First-principles data

LDA + Landauer transport gives Mn substituting for Si at the (011) twin boundary in MnP-type NiSi (1.51 solute atoms per nm²) (remark: the same calculation in r2SCAN missed its lab check on pure metals' clean boundaries; the solute hardly binds there; the solute's site lies off the boundary plane; what a magnetic solute adds depends strongly on the functional; may not be converged) a ΔγGB (specific resistance change from the clean GB) of 0.38 fΩ m², an AR of 2.14 fΩ m², a mean electron reflectivity of 55.0 % and a Landauer conductance per unit area of 0.2571 ×10¹⁵ S/m².

PBEsol + Landauer transport gives N at the Σ19 (331)[11̄0] symmetric tilt CSL boundary in fcc Cu (interstitial solute, 0.9×10¹⁴ atoms/cm²) (remark: the same calculation in r2SCAN missed its lab check on pure metals' clean boundaries; may not be converged) a ΔγGB (specific resistance change from the clean GB) of 0.102 fΩ m², an AR of 0.354 fΩ m², a mean electron reflectivity of 29.1 % and a Landauer conductance per unit area of 0.8207 ×10¹⁵ S/m².

PBEsol + Landauer transport predicts that Ag on the Ni site at the Σ3 (111)[11̄0] symmetric tilt grain boundary of CsCl-type NiAl (1.76 at/nm² of solute) (remark: the same calculation in r2SCAN missed its lab check on pure metals' clean boundaries; may not be converged) has a ΔγGB (specific resistance change from the clean GB) of 0.055 fΩ m², an AR of 0.734 fΩ m², a mean electron reflectivity of 44.3 % and a Landauer conductance per unit area of 0.6037 ×10¹⁵ S/m².

PBEsol + Landauer transport gives Ti at the Σ3 (112)[11̄0] coherent twin boundary in bcc W (W-site substitution, solute areal density 2.71 nm⁻²) (remark: the same calculation in r2SCAN missed its lab check on pure metals' clean boundaries; the solute hardly binds there; the solute's site lies off the boundary plane; may not be converged) a ΔγGB (specific resistance change from the clean GB) of 0.114 fΩ m², an AR of 1.08 fΩ m², a mean electron reflectivity of 49.8 % and a Landauer conductance per unit area of 0.4622 ×10¹⁵ S/m².